DFT results

[r2SCAN] KLi4AlO4 in P21/c: ΔHf = -2.32 eV atom⁻¹
[r2SCAN] HfRhIr2 in P4/mmm: (ρλ)_max (worst transport axis) = 9.37 ×10⁻¹⁶ Ω m²